Q: What does DFT-r2SCAN give for Hf1 Lu1 O6 Ta1 (P-1, triclinic)?
A: The volume is 12 Å³/atom.

Q: What does r2SCAN+rVV10 give for Cs1 I2 Rb1 (P4/mmm, tetragonal)?
A: The volume is 44 Å³/atom.